According to HSE06, ZnHg2In3P3S3 (space group Cm) has a mean atomic volume of 24.9 Å³ per atom. At the PBEsol level, tetragonal NbRh2Al (space group P4/mmm, tetragonal) shows a DOS near EF (about ±0.4 eV) of 0.530 states/eV per atom. At the r2SCAN level, a neutral Cl vacancy (site 1 of 2) in KCaCl3 (space group Cmcm) (30-atom cell, from the pure elements) shows an E_f of 4.94 eV. According to r2SCAN, monoclinic FePt5 (space group C2/m, monoclinic) has a mean atomic volume of 14.9 Å³ per atom. At the PBEsol level, Mo4Al3SiGe4 (space group Imm2) shows a mean atomic volume of 14.6 Å³ per atom. According to HSE06, a neutral Sc-site vacancy (next to 2 S and 4 Se) in tetragonal ordered ScSe0.8S0.2 (space group I4/m, tetragonal) (simulation box of 30 atoms) (remark: doubtful: the average over energy may be far from the value at the Fermi level itself, and can even change the other way) has a DOS near EF (about ±0.4 eV) of 0.375 states/eV per atom. According to HSE06, a (001)-oriented surface of monoclinic BaSr4Ca8 (space group C2/m, monoclinic) (16.4 Å thick film) has a DOS near EF (about ±0.2 eV) of 0.983 states/eV per atom. At the HSEsol level, a thin film exposing the (001) face of TaNb11 (roughly 15 Å in thickness, outermost Nb sites occupied by Ti) shows a theoretical energy gap of 0.00 eV. According to r2SCAN, triclinic BaMnP2O7 (space group P-1, triclinic) has a net spin moment of 0.45 μB per atom. At the rSCAN level, a 2D form of orthorhombic Pb5SnSe6 (space group Amm2, orthorhombic) (1 layer thick) (remark: doubtful) shows an electron affinity (EA) of 2.94 eV. At the PBEsol level, the neutral Se self-interstitial in cubic Sc4As3Se (space group Pm-3m, cubic) (simulation box of 32 atoms) shows a DOS near EF (about ±0.4 eV) of 0.246 states/eV per atom. At the PBEsol level, Fe2CrCSn (space group P4/mmm) shows an a-axis lattice constant of 3.827 angstrom and a lattice constant c of 3.873 angstrom. According to PBEsol, the (001) surface of NiSb2 (space group Pa-3) (12.4 Å film) has a DOS near EF (about ±0.2 eV) of 0.419 states/eV per atom. At the optB88-vdW level, OsAl (space group Pm-3m) shows a mean atomic volume of 13.8 Å³ per atom. According to SOGGA, rhombohedral ordered AlAs0.4Sb0.6 (space group R3m, rhombohedral) (remark: doubtful) has a one-third of the trace of the high-frequency dielectric tensor of 11.72 and a polarization-averaged long-wavelength refractive index of 3.423. According to HISS, a Mn dopant on a W site in cubic Nb6WRh (space group Pm-3, cubic) (1/4 substitution) has a DOS near EF (about ±0.4 eV) of 0.624 states/eV per atom. According to vdW-DF2, a Cu dopant on an Ag site in cubic Zr3Ag (space group Pm-3n, cubic) (1/8 substitution) (remark: doubtful: it includes the strain energy of another functional's geometry) has a substitution energy of -0.01 eV. According to HSE06, S substituting for Cl (site 1 of 2) in Rb4Cl3Br (space group I4/mmm) (1 in 15) (remark: doubtful) has a maximum local spin moment of 0.870 Bohr magnetons. At the r2SCAN+rVV10 level, tetragonal Hf2ZrNi4As4 (space group I-42m, tetragonal) shows a mean atomic volume of 17.1 Å³ per atom. According to HSE12s, a (010)-oriented surface of orthorhombic Cs2PdS2 (space group Immm, orthorhombic) (14.7 Å thick film) has an E_vac − E_VBM of 4.39 eV. According to HSE06, a Hf dopant on a Ti site in tetragonal Ag4TiSe4 (space group I-42m, tetragonal) (1/4 substitution) has a theoretical maximum gap around the Fermi energy of 1.800 eV and a theoretical gap between the highest occupied and lowest unoccupied levels of 1.800 eV. According to HSE12, a (0001)-oriented surface of rhombohedral NbNi3 (space group R-3m, rhombohedral) (19.2 Å thick film) (remark: doubtful: it includes the strain energy of another functional's geometry) has a surface formation energy of 2.35 J/m². At the HISS level, a (100)-oriented surface of tetragonal BaPdSi3 (space group I4mm, tetragonal) (8.7 Å thick film) shows a theoretical energy gap of 0.00 eV. According to HSE06, a neutral Hf vacancy in Hf2NbPd9 (space group P4/mmm) (24-atom cell) has a DOS near EF (about ±0.4 eV) of 0.155 states/eV per atom. According to r2SCAN, an Au dopant on a Cd site in zinc-blende cadmium(II) selenide (space group F-43m, cubic) (1/16 substitution) has an a-axis lattice constant of 6.118 angstrom, a mean distance between the dopant and its 4 nearest neighbours of 2.591 angstrom and a change in cell volume per atom of -0.727 %. At the PBEsol level, a (11-20)-oriented surface of rhombohedral Zr2TiVC4 (space group R3m, rhombohedral) (4.7 Å thick film) shows a surface formation energy of 3.42 J/m². At the HSE06 level, a Bi dopant on a Si site in hexagonal Sc5Si3 (space group P63/mcm, hexagonal) (1/12 substitution) (remark: doubtful: it includes the strain energy of another functional's geometry) shows a substitution energy of 0.53 eV. At the HISS level, a thin film exposing the (100) face of Rb2AuCuTe2 (ca. 8 Å thick, in the ordered crystal's own setting, outermost Rb sites occupied by Cs) shows an absorbed-to-incident intensity ratio I_abs/I0 at 193 nm (free-standing film) of 13.85 %. At the HSE06 level, a neutral Zr-site vacancy in rhombohedral SrBi2ZrO6 (space group R3, rhombohedral) (supercell size: 40 atoms, reference: pure elements) shows an E_f of 12.31 eV. According to MS-PBEl, a Te dopant on a Sb site (next to 1 Al, 2 Ga and 1 In) in monoclinic InGa4AlSb6 (space group P2, monoclinic) (1/24 substitution) (remark: doubtful: it includes the strain energy of another functional's geometry) has a substitution energy of -0.06 eV. According to SevenNet-l3i5 (machine-learned potential), Li substituting for Al in Pt3Al (space group P4/mbm) (1 in 8) has a substitution energy of 1.17 eV. According to HISS, a P dopant on a S site (site 5 of 6) in trigonal HfZrPtS6 (space group P3m1, trigonal) (1/24 substitution) has a theoretical maximum gap around the Fermi energy of 1.014 eV, a theoretical gap between the highest occupied and lowest unoccupied levels of 1.014 eV, a net magnetic moment of the simulation cell (spin only) of 1 Bohr magnetons and a maximum local spin moment of 0.329 Bohr magnetons.